Q: What does r2SCAN give for InCdCrF6 in P312, trigonal (on the lattice of MoCdInF6)?
A: The mean distance to the nearest neighbour is 2.072 Å and the mean distance from the Cr site to its 6 nearest neighbours is 1.936 Å.